First-principles data

* OH-terminated amorphous SiO2 (4.1 OH nm⁻²), tetrakis(dimethylamido)hafnium adsorbed on a full inhibitor layer of 1,2,4-triazole (bound by triazole + OH* → C2H2N3* + H2O; 3.4 per nm²), less one molecule per cell,, slab cell with a surface area of 1.45 nm²: transition-state theory on optB88-vdW//r2SCAN+rVV10 (remark: not checked against measurements; one patch of a glass that a learned potential made; the slab has a lower form; with estimated vibrations) Arrhenius activation energy of molecular desorption (250 °C) 1.22 eV, log10 of the rate constant of molecular desorption in s⁻¹ (150 °C) 7.8, log10 of the rate constant of molecular desorption in s⁻¹ (250 °C) 10.6, log10 of the rate constant of molecular desorption in s⁻¹ (350 °C) 12.4